First-principles data

When LaNi₂In₂ [C2/m] is calculated with PBEsol, the G is 30 GPa and the Young modulus is 81 GPa.

We ran r2SCAN+U on Y2Mo4O15 [P21/c] and found that its G is 29 GPa and its Young modulus is 71 GPa.

When Zr₄CN₃ [R-3m] is calculated with r²SCAN, the G is 166 GPa and the Young modulus is 408 GPa.

When CeTmRu [Pnma] is calculated with r²SCAN, the G is 26 GPa and the Young modulus is 67 GPa.

We ran r²SCAN on MnNi₂ [I4₁/amd] and found that its G is 85 GPa and its Young modulus is 220 GPa.

We ran r²SCAN on CaAg₅In₇ [Imm2] and found that its G is 25 GPa and its Young modulus is 67 GPa.

When Ca₂Eu₂In₂N [I4₁/amd] is calculated with r²SCAN, the G is 32 GPa and the Young modulus is 78 GPa.

When Ti(CO3)2 [P-3] is calculated with r2SCAN+rVV10, the G is 33 GPa and the Young modulus is 79 GPa.